Simulation summary

GGA-PBEsol predicts that the band of the Ga-O stretch of O bonded to Al, Ga and In (mixed with the Al-O stretch of O bonded to Al, Ga and In; skeletal bend at In bonded to five O; one mode per cell) at the reacting site after the step O-H* + AlMe3 → O-AlMe2* + CH4 on amorphous InGaZnO4 slab bearing 6.9 OH per square nanometer of surface (A_cell = 1.2 nm²) (remark: not checked against measurements; one small patch, and a learned potential made the glass; the product may have lower forms) has an IR intensity per cell with the field normal to the surface of 26 km/mol.
LAK on r²SCAN geometries gives an O atom (bonded to 4 Zn at 1.92 to 2.12 Å) in amorphous Ga-Zn oxide (Ga:Zn = 1:5) (defect-free, quenched sample 5) (remark: such values missed their lab check; a learned potential made the glass) a NQCC C_Q for ¹⁷O of -1.81 MHz.
PBEsol on HSE06 geometries gives Fe_{i} in zinc-blende AsGa (space group #216) (charge +2, spin 2, about C3v symmetry, nucleus: As with 1 Fe at 2.48 Å and 4 Ga at 2.51 to 2.55 Å, 2.48 Å from the atom with the most spin, mean of 3 alike) a CQ(⁷⁵As) of -20.5 MHz and a spin density integrated over the atom's Voronoi cell of 0.121 electrons.
BEEF-vdW on rescaled rev-vdW-DF2 geometries gives atomic H on the TiN(100) surface (1.4 H/nm², most stable site) (remark: the same calculation in rev-vdW-DF2 missed its lab check on pure metals; run without spin, though it may be magnetic) an energy change per hydrogen atom adsorbed from H2 gas (negative if energy is released) of 0.38 eV.
r²SCAN+rVV10//rev-vdW-DF2 gives Al(C2H5)Cl* dissociation into AlCl* and C2H5* on the Al/Ru-terminated RuAl(110) surface (remark: the same calculation in rev-vdW-DF2 missed its lab check; an earlier saddle may be higher; the slab's lower magnetic state isn't used) an energy barrier for the surface reaction from the adsorbed initial state of 0.20 eV.
r²SCAN predicts that Zn on Ga's site with added H near the interface of Al2O3 on cation-terminated In0.5Ga0.5As(001) (3.4 Å into In0.5Ga0.5As from interface 1 (cation-terminated top (001) face of In0.5Ga0.5As, in contact with Al2O3)) (remark: one site in one model; not checked against measurements) has a passivation energy referenced to molecular H2 (negative = exothermic, EF at mid-gap of In0.5Ga0.5As) of 0.21 eV.
ωB97X-D3(BJ) gives gaseous VPhCl3⁺ (singlet, cation of: trichloro(phenyl)vanadium) a distance from central V to ligand C of 1.878 Å, a shortest central atom–ligand distance d(V–Cl) of 2.057 Å, a longest V–Cl distance from the central atom to a ligand of 2.069 Å, a C-V-Cl bond angle of 108 °, a smallest chlorine–vanadium–chlorine angle of 111 ° and a largest angle subtended at V by two Cl atoms of 112 °.
transition-state theory with Eckart tunneling on CCSD(T)//ωB97X-D3(BJ) predicts that the protonolysis reaction MoOCl2F2(g) + HF(g) → MoOClF3(g) + HCl(g) (remark: the same calculation in ωB97M-V missed its lab check on rates; its basis overbinds saddles with such heavy atoms, so the barrier is probably too low) has a log₁₀ of the second-order rate constant (cm³ molecule⁻¹ s⁻¹) in the infinite-pressure limit at 100 °C of -17.3, a log₁₀ of the second-order rate constant (cm³ molecule⁻¹ s⁻¹) in the infinite-pressure limit at 200 °C of -16.5, a log₁₀ of the second-order rate constant (cm³ molecule⁻¹ s⁻¹) in the infinite-pressure limit at 300 °C of -15.9 and a log₁₀ of the second-order rate constant (cm³ molecule⁻¹ s⁻¹) in the infinite-pressure limit at 400 °C of -15.4.
r²SCAN + T-matrix and Boltzmann transport predicts that interstitial N in β-Ga2O3 (space group C2/m) (neutral, 1 unpaired electron, 1e20 defects/cm³, averaged over directions) (remark: this method missed its lab check; leaves out scattering by the defect's spin or reorientation; probably a little high, from the phonon mesh) has a suppression of the phonon thermal conductivity at room temperature of 11 % and a 300 K thermal resistivity rise due to defects of 6.9 m K/kW.
r²SCAN ΔSCF on r²SCAN+rVV10 geometries predicts that a C atom (in C6H18N3Zr; bonded to 3 H and N; one of 6 alike) of the adsorbed product of the step Si-H* + Zr(NMe2)4 → Si-Zr(NMe2)3* + HNMe2 on (2×1)-reconstructed Si(100) surface with each dimer atom capped by one H (surface coverage 0.85 nm⁻²) (remark: not checked against measurements; the product may have lower forms) has a C 1s core-level binding-energy shift relative to C bonded to 3 H and N in gaseous Zr(NMe2)4, averaged over 8 such atoms of 0.07 eV, an initial-state part of the C 1s shift (relative to C bonded to 3 H and N in gaseous Zr(NMe2)4, a mean over 8 such atoms) of 1.06 eV and a ΔEFS(C 1s) relative to C bonded to 3 H and N in gaseous Zr(NMe2)4, averaged over 8 such atoms of -0.99 eV.
LAK on r²SCAN geometries gives an O atom (bonded to 1 In, 1 Ga and 1 Zn; 2.72 Å from the defect) at interstitial H (charge -1; as H on metal; nearest metals Zn at 1.7 Å, Zn at 1.8 Å, Zn at 1.9 Å, Ga at 3.5 Å and In at 3.5 Å) in amorphous mixed oxide of indium, gallium and zinc in the atomic proportions 2:1:3 (remark: such values missed their lab check; a learned potential made the glass; usually not the lowest form at this charge; includes a lasting rearrangement of the glass) a NQCC C_Q for ¹⁷O of 5.37 MHz.
ωB97X-D3(BJ) predicts that the transition state of the gas-phase protolysis MoCp2Cl2 + HI → MoCp2ClI + HCl (singlet pathway) (remark: spin-contaminated) has a length of the developing hydrogen–chlorine bond of 1.33 Å and a Mayer bond index for the forming H-Cl bond of 0.83.